First-principles data

ordered TaAs$_{0.25}$P$_{0.75}$ [C2]; PET-OMAD-S (machine-learned potential); arithmetic mean of the Voigt and Reuss shear moduli: 104.4 GPa; VRH-averaged elastic modulus E: 266.2 GPa; highest Γ-point phonon frequency of the simulation cell: 403.1 cm⁻¹; ΔE$_{mix}$ vs. I41md TaAs and I41md TaP: 9.409 meV/atom; ν$_H$: 0.275; speed of sound (longitudinal, polycrystalline): 5.370 km s⁻¹
Si-I (001) surface, 4.1 Å slab, dangling bonds saturated with H; HSE06@PBE; computed band gap: 3.09 eV; vs expt.: bulk Si (Fd-3m): band gap = 1.11 eV (300 K)
Hf$_2$CuAl$_3$ [R$\bar{3}$m], neutral Cu-on-Al antisite, 24-site supercell, all Δμ = 0 relative to the elemental phases; PBE; formation enthalpy: 0.63 eV
W$_2$Mo [Cmmm]; MACE-MPA-0 (machine-learned potential); V/N: 15.9 Å³ per atom
C49 TiSi$_2$ (001) surface, slab thickness = 7.1 Å; r2SCAN (remark: doubtful: it includes the strain energy of another functional's geometry); specific surface energy: 1.69 J/m²
ordered TaW$_{0.5}$Mo$_{0.5}$ [C2/m]; r2SCAN; average DOS within approximately ±0.4 eV of the Fermi level: 0.706 states/eV per atom
TaSTe [R3m], ultrathin sheet, 2-layer-thick film; rVV10 (remark: doubtful); WF: 4.98 eV
Ga4SeS3 [P3m1], Cl substituting for S (site 2 of 3), 1 in 12; PBE+D3(BJ); cell parameter a: 3.661 Å; c-axis lattice parameter: 15.57 Å; mean dopant-site bond length (CN = 3): 2.573 Å; relative change in volume per atom: 0.527 %